{"compound": "rhombohedral MgCdO₂", "space_group": "R3m", "method": "hybrid DFT (HSE06)", "calculated electronic band gap [eV]": 2.2}